DFT results

LaAu2AlO4 (C2/m, #12) | hybrid DFT (HSE06) | computed smallest direct gap: 2.539 eV